B3LYP-D4/C-PCM with no outer waters run on [Y(C₆H₄O₂)(OH)(H₂O)₅]⁰(aq), dodecahedral, singlet, ligand bound by 2 phenolic O; ligand, in any protonation state: catecholate finished: max. harmonic vib. freq. = 3839 cm-1
r2SCAN+rVV10 run on SiH3(NMe2) adsorbed on AlN(10-10), with one F on each top Al and one H on each top N, coverage 1.08 per nm², intact finished: closest-contact distance between adsorbate H and surface H atoms not bonded to each other = 2.09 Å, largest change in silicon-hydrogen bond length on adsorption = 0.023 Å, largest change in silicon-nitrogen bond length on adsorption = -0.012 Å
r2SCAN with HSE06 band edges + a polaron self-interaction correction run on gallium aluminum phosphide Ga₃AlP₄ [P4̄3m], Cu incorporated on the Ga sublattice, an ordered alloy, in the growth that favours it most, with chemical potentials relative to the elements of -0.08 eV for Cu and -0.84 eV for Ga (remark: not checked against measurements) finished: formation energy in the -1 charge state with the Fermi level at the valence band maximum = 2.17 eV, energy of defect formation with the Fermi level at the gap centre = 1.02 eV
RPBE at r2SCAN's lattice run on β-Ga₂O₃ [C2/m], Ca incorporated on the Ga sublattice next to Si incorporated on the Ga sublattice, charge 0, at a 6-fold site of Ga and a 4-fold site of Ga, C1 symmetry, local vibrational mode: the 2nd highest of 4 (remark: its lab check passed, but had no case like this) finished: ω_harm = 887 cm-1
DFT (r2SCAN) run on excess Sn atom in non-crystalline Zr₄₁Si₁₁N₄₈, relaxed from the largest voids, mean over sites (remark: a learned potential made the glass) finished: Sn Bader charge at the local minimum = -0.46 e, Bader volume of Sn at rest = 28.3 Å3, local moment on the Sn atom at its resting site = 0 Bohr magnetons, d_min(Sn–X) at rest, X = any neighbouring atom = 2.41 Å
DFT (r2SCAN) run on amorphous 1:1:4 indium-gallium-zinc oxide, Ga atom (bonded to 4 O; 3.89 Å from the defect) at interstitial H (charge +1; as a hydroxyl; nearest metals Zn at 2.4 Å, Zn at 2.5 Å, Zn at 2.5 Å, Zn at 2.7 Å and In at 3.2 Å) (remark: such values missed their lab check; a learned potential made the glass) finished: ⁷¹Ga quadrupole coupling constant (C_Q) = 2.7 MHz, quadrupolar asymmetry parameter ηQ = 0.52
ωB97M-V/SMD//B3LYP-D4 run on the aqueous cleavage of the Si-Ge bond of SiH2(OH)-GeH3 (a cluster model of SiGe) by HF2⁻ with NH4⁺, 3 further explicit waters, etchant at 1 mol/L, its parts already together, associative path (remark: this method missed its lab check; ωB97M-V's barriers for Ge and SiGe are far above those from measured etch rates) finished: Gibbs free energy barrier at 25 °C (largest rise from the reactants or any preceding minimum) = 57.3 kJ/mol, log10(k_Eyring/s⁻¹) per bond at 25 °C with 1 mol/L pre-associated etchant = 2.8
optB86b-vdW on r2SCAN geometries run on niobium nitride Nb₄N₃ [I4/mmm], Au incorporated on the Nb sublattice, the lowest of the inequivalent sites (remark: not checked against measurements) finished: solution energy of Au relative to bulk Au and bulk Nb = 3.72 eV
DFT (r2SCAN) run on amorphous indium-gallium oxide (2:1 In:Ga), O atom (bonded to 2 In and 1 Ga; 3.35 Å from the defect) at an O vacancy with one H 2.6 Å away (charge -1; as H on metal; the missing O was bonded to 3 In and 1 Ga; the metals nearest to the vacant site are In at 1.7 Å, Ga at 2.2 Å, In at 2.2 Å, Ga at 2.5 Å and Ga at 3.5 Å) (remark: such values missed their lab check; a learned potential made the glass; metals trap two of the electrons, and in HSE06 such forms are almost never as stable as charge +1) finished: ¹⁷O C_Q = 4.61 MHz, quadrupolar asymmetry parameter ηQ = 0.29
RPBE//rev-vdW-DF2 run on the reaction CHOH* → HCO* + H* on Al-terminated D023-ZrAl3(110) finished: activation energy (Ea) relative to the adsorbed reactant state = 0.96 eV
rev-vdW-DF2 on r2SCAN+rVV10 geometries run on single Zr atom on free-standing monolayer 1H-MoSe₂ with a single Mo vacancy (remark: not checked against measurements; a trap on the path costs more to leave; leaving the opening costs more) finished: activation energy for penetration of the sheet from the site where it lands = 0.14 eV
r2SCAN+rVV10 run on β-Si3N4(0001) with 6.0 NH2 and 6.0 NH per nm², etch step (*N)2(*NH)SiF + HF(g) + H2O(g) → (*N)(*NH)SiF2 + *NH + H2O(g) (HF breaking the Si-N back bond (to *N), with H2O as the proton's relay), 1.50 nm² cell finished: zero-point-energy correction to the reactant co-adsorption energy before reaction = 0.16 eV, zero-point energy correction to the reaction energy, from separated reactants to separated products = 0.12 eV
HSE06-D3(BJ)//r2SCAN+rVV10 with a CCSD(T) cluster correction run on (2×1)-reconstructed Si(100) carrying one H on every dimer atom, etch step (*Si)2(*SiH)SiCl + Cl(g) → (*Si)(*SiH)SiCl2 + *Si• (Cl• breaking the Si-Si back bond), 1.18 nm² cell (remark: not checked against measurements; without the halogen atom's spin-orbit coupling) finished: reaction energy relative to the separated reactants = -1.40 eV
DFT (r2SCAN) run on monoclinic HfO₂, S incorporated on the O sublattice next to interstitial H, on the O site with 3 Hf neighbours at a mean 2.08 Å, net spin 0 μB at charge +3 and 1 μB at charge +2 (remark: it has rearranged away from the named sites; one charge is never the lowest (negative U); such values missed their lab check) finished: E_rel (q = +3, from the q = +2 geometry) = 2.00 eV, Huang–Rhys factor on the q = +3 potential energy surface, starting from the q = +2 structure = 36, effective phonon frequency ħΩ for charge state +3 in the +3/+2 configuration coordinate diagram = 52 meV, E_rel (q = +2, from the q = +3 geometry) = 2.26 eV, Huang–Rhys factor on the q = +2 potential energy surface, starting from the q = +3 structure = 77, effective phonon frequency ħΩ for charge state +2 in the +3/+2 configuration coordinate diagram = 27 meV
HISS run on low quartz (SiO₂), N incorporated on the O sublattice next to interstitial Li, net spin 1 μB at charge -1 and 0 μB at charge -2, in a metastable form at charge -2 (remark: one charge is never the lowest (negative U); a lower electronic state was found; the pair isn't bound at some charges; such values missed their lab check) finished: emission linewidth at 0 K for hole capture by the -2 charge state = 0.76 eV
RPBE//rev-vdW-DF2 run on CHOH adsorbed on the (321) face of molybdenum already covered with 2.4 cyclopentadienyl ligands per square nanometer, 1.67 nm² cell (remark: the same calculation in rev-vdW-DF2 missed its lab check on clean surfaces; the layer has a lower arrangement that the search missed; the clean surface's cell may differ in width) finished: E_ads − E_ads(clean surface), positive if weaker = 0.11 eV
rev-vdW-DF2//r2SCAN+rVV10 run on α-PdCl₂ (110), ligand transfer Cl* + Hacac → acac* + HCl, which hands acac to a top Pd atom (originally bonded to 4 Cl), 1.55 nm² cell (remark: not checked against measurements) finished: adsorption energy of the reactant in the initial state, negative when bound = -0.53 eV, E(adsorbed products) − E(separated reactants) = 1.71 eV, ΔE_rxn (separated reactants → separated products, lowest-energy surface configuration found) = 1.01 eV
DFT (PBEsol) run on (111)-stacked superlattice of perovskite-structured SrZrO₃ and BaZrO₃, 3 and 1 cation planes in turn, stress-free, space group P21, pseudocubic axes a ≤ b ≤ c (remark: not checked against measurements) finished: site-averaged Zr polar displacement δa = 0.000 Å, mean Zr polar displacement along the b axis = 0.005 Å, average c-axis polar displacement of zirconium atoms = 0.005 Å
DFT (r2SCAN) run on tantalum carbide Ta₂C [P3̄m1], interstitial Cl, another low site, Cl takes a site of C and pushes that atom out, Cl next to 6 Ta, host C displaced off the lattice sites, 0.01 Å from the nearest ideal C site (remark: rough, from a coarse k-mesh) finished: trace of the relaxation volume tensor = 12.1 Å3
optB88-vdW//rev-vdW-DF2 run on CH₂NC–H bond-breaking step CH₃NC* → CH₂NC* + H* on Ni-terminated δ-Ni₂Si(100) (b < a < c) with 15.3 Si nm⁻² preadsorbed, 1.05 nm² cell (remark: the same calculation in rev-vdW-DF2 missed its lab check on clean surfaces' barriers; the barrier may be too high, as the path starts above the reactants' lowest state; the surface itself rearranges) finished: activation energy (Ea) relative to the adsorbed reactant state = 1.10 eV, reverse barrier height, Eb,rev, from products at infinite separation on the surface = 1.08 eV, ΔΔE_TS (covered − clean, each vs. gas phase) = 0.29 eV
r2SCAN on r2SCAN+rVV10 geometries run on bare (110) face of RuAl, C atom (bonded to 3 C and Ru; C-C 1.43 to 1.52 Å, C-Ru 2.23 Å) of intact adsorbed (2,4-dimethylpentadienyl)(ethylcyclopentadienyl)ruthenium, coverage 1.00 per nm² (remark: partly dissociated, with a bond stretched by over 18%) finished: initial-state Bader charge of C (no core hole) = -0.02 e, final-state Bader charge of C, including the core-hole charge = -1.07 e, Bader electrons gained by the adsorbate upon core-hole creation (overestimates the charge transfer) = 0.92
HSE06 on r2SCAN geometries run on amorphous In-Ga-Zn oxide (In:Ga:Zn = 3:2:1), In atom (bonded to 6 O at 2.07 to 2.43 Å), defect-free, quenched sample 8 (remark: such values missed their lab check, which had only other elements; a learned potential made the glass) finished: QCC C_Q for In-115 = 199 MHz
transition-state theory with Eckart tunneling on CCSD(T)//ωB97X-D3(BJ) run on gas-phase reaction SiH₃N(CH₃)₂ + CH₃CH₂OH → SiH₂(N(CH₃)₂)(OCH₂CH₃) + H₂ (remark: the same calculation in ωB97M-V missed its lab check on rates) finished: log10(k∞/cm³ molecule⁻¹ s⁻¹) at 100 °C = -31.0, log10(k∞/cm³ molecule⁻¹ s⁻¹) at 200 °C = -27.8, log10(k∞/cm³ molecule⁻¹ s⁻¹) at 300 °C = -25.7, log10(k∞/cm³ molecule⁻¹ s⁻¹) at 400 °C = -24.1
DD-RSH-CAM run on magnesium zinc selenide MgZn₃Se₄ [P4̄3m], interstitial Ta, an ordered alloy (remark: a lower state may be missing; this method missed its lab check on levels) finished: zero-phonon line (ZPL) for electron capture at q = +3 = 2.57 eV, dFC (electron capture, initial charge state +3) = 0.28 eV, mean phonon energy Eph for capture of an electron by the +3 charge state = 26 meV, lower-bound estimate of the Huang–Rhys parameter S for electron trapping in charge state +3 = 10.7, classical electron capture barrier for charge state +3 = 4.69 eV, photoluminescence peak energy for radiative recombination of a conduction-band electron with the defect in charge state +3 = 2.29 eV
binary-encounter-Bethe (BEB) theory on G0W0 levels//ωB97X-D3(BJ) run on gaseous MnMe(CO), name: carbonyl(methyl)manganese (remark: not checked against measurements; a structure keeps a stray imaginary mode) finished: σ_ion (total, electron impact, 8 eV) = 0.104 Å², σ_ion (total, electron impact, 10 eV) = 0.378 Å², σ_ion (total, electron impact, 12 eV) = 0.905 Å², σ_ion (total, electron impact, 15 eV) = 1.97 Å², σ_ion (total, electron impact, 20 eV) = 4.15 Å², σ_ion (total, electron impact, 30 eV) = 7.29 Å²
PBEsol on HSE06 geometries run on wurtzite ZnO, Cu incorporated on the Zn sublattice next to S incorporated on the O sublattice, charge 0, spin 1/2, about Cs symmetry, nucleus: O with 4 Zn at 1.97 to 1.98 Å, 5.4 Å from the atom with the most spin finished: Fermi contact hyperfine coupling a_iso of ¹⁷O = -6.31 MHz, electron–nuclear dipolar coupling constant T for ¹⁷O (A∥ = A_iso + 2T) = -2.59 MHz, N↑ − N↓ in the atom's Voronoi cell = 0.016 electrons
DFT (PBEsol) run on Ar diffusion in the fcc Rh matrix, away from grain boundaries (remark: the same calculation in r2SCAN missed its lab check) finished: substitutional Ar energy relative to the most stable Ar site there = 0.00 eV, substitutional argon–rhodium vacancy pair energy relative to the most stable argon state there = 0.62 eV
LAK ΔSCF on r2SCAN geometries run on amorphous 3:1:1 indium-gallium-zinc oxide, O atom (neighbours In at 2.14 Å (which has 4 O), In at 2.14 Å (4 O), In at 2.17 Å (6 O), Zn at 2.19 Å (4 O); 1.96 Å from the defect) at an O vacancy holding one H (charge -1; as H on metal; the missing O was bonded to 3 In and 1 Zn; nearest metals In at 2.0 Å, Zn at 2.2 Å, In at 2.3 Å, In at 2.3 Å and Ga at 3.0 Å) (remark: not checked against measurements; a learned potential made the glass; it may ionize in a larger cell; metals trap two of the electrons, and in HSE06 such forms are almost never as stable as charge +1; includes a lasting rearrangement of the glass; without the cell's charged background, about 0.2 eV higher per unit of positive charge) finished: ΔEB(O 1s) with respect to the pristine-film O average = -0.34 eV
r2SCAN ΔSCF on HSE06 geometries run on HfO₂/SiO₂/Si(001), Si atom (bonded to 1 P at 2.31 Å and 3 Si at 2.35 to 2.37 Å; bonded to the added P; 1.8 Å into the Si from the Si/SiO2 interface at the channel's lower face) at a Si dangling bond (backed by two Si and one O) with P in place of the Si (charge 0; 0.4 Å into the Si from the Si/SiO2 interface at the channel's lower face) in a stack (remark: atoms' shifts narrowly missed their lab check; one small model of the interface; the frozen core made Si's shifts 12% too large in test molecules) finished: Si 2p core-level shift (CLS) referenced to the same atom in the defect-free cell = 0.27 eV
r2SCAN on HSE06 geometries run on zinc blende InP, Si incorporated on the P sublattice, charge 0, spin 1/2, about Cs symmetry, nucleus: In with 1 Si at 2.55 Å and 3 P at 2.57 Å, 2.55 Å from the atom with the most spin (remark: sensitive to the k-mesh) finished: N↑ − N↓ in the atom's Voronoi cell = -0.002 electrons
DFT (r2SCAN) run on amorphous 1:1:2 indium-gallium-zinc oxide, O atom (bonded to 1 In and 3 Zn; 3.30 Å from the defect) at an O vacancy holding two H (charge +2; as one H on metal and a hydroxyl; the missing O was bonded to 2 In and 2 Zn; nearest metals Zn at 1.9 Å, In at 2.2 Å, In at 2.5 Å, Zn at 2.6 Å and Ga at 3.3 Å) (remark: not checked against measurements; a learned potential made the glass; without the cell's charged background, about 0.2 eV higher per unit of positive charge; with the core hole its sign may differ) finished: ΔEB(O 1s, initial state) with respect to the pristine-film O average = 0.18 eV, initial-state O 1s core-level binding energy shift relative to the same atom in the defect-free structure = 0.01 eV
rev-vdW-DF2 run on clean hexagonal La₂O₃(0001), ordered monolayer of the phosphonic acid C18H39O3P (R-PO(OH)2 → RPO3H* + H*, R = octadecyl, H* on a surface anion), 2.99 molecules per nm², 2 per cell (remark: this kind of calculation missed its lab check; protons moved, so the layer isn't quite the equation's product; includes a rearrangement of the surface) finished: ML thickness (top atom of uncoated substrate to top atom of film, leaving out H) = 14.8 Å